First-principles data

Task: estimate the PBEsol+DMFT result for tetragonal ScNb₂Mg [P4/mmm].
Answer: maximum long-time d-shell magnetic moment in the paramagnetic phase 0.189 μB, max. instantaneous d moment 1.811 μB and mass enhancement factor 1.133

Q: What does PBEsol+DMFT give for rhombohedral LuRhF₆ [R3̄]?
A: The maximum long-time d-shell magnetic moment in the paramagnetic phase is 0.035 μB and the max. instantaneous d moment is 0.781 μB.

Q: What does PBEsol+DMFT give for tetragonal SrFe₂SiP [I4mm] (same cell size and shape as CaFe₂SiP)?
A: The maximum long-time d-shell magnetic moment in the paramagnetic phase is 0.233 μB, the max. instantaneous d moment is 1.654 μB and the mass enhancement factor is 1.343.

Task: estimate the PBEsol+DMFT result for tetragonal ZnLaRu₂Ge₂ [P4mm].
Answer: maximum long-time d-shell magnetic moment in the paramagnetic phase 0.045 μB, max. instantaneous d moment 1.437 μB and mass enhancement factor 1.069

Q: What does PBEsol+DMFT give for rhombohedral TiMo₄ [R3̄m]?
A: The maximum long-time d-shell magnetic moment in the paramagnetic phase is 0.079 μB, the max. instantaneous d moment is 1.756 μB and the mass enhancement factor is 1.101.

Task: estimate the PBEsol+DMFT result for trigonal Hf₃VP₄ [P3m1].
Answer: maximum long-time d-shell magnetic moment in the paramagnetic phase 0.812 μB, max. instantaneous d moment 2.014 μB and mass enhancement factor 1.560

Task: estimate the PBEsol+DMFT result for tetragonal Sr₂Ca₂Ru₄Si₃Ge [I4mm].
Answer: maximum long-time d-shell magnetic moment in the paramagnetic phase 0.000 μB, max. instantaneous d moment 1.381 μB and mass enhancement factor 1.061

Task: estimate the PBEsol+DMFT result for hexagonal titanium ditelluride [P6₃mc].
Answer: maximum long-time d-shell magnetic moment in the paramagnetic phase 0.133 μB, max. instantaneous d moment 1.536 μB and mass enhancement factor 1.165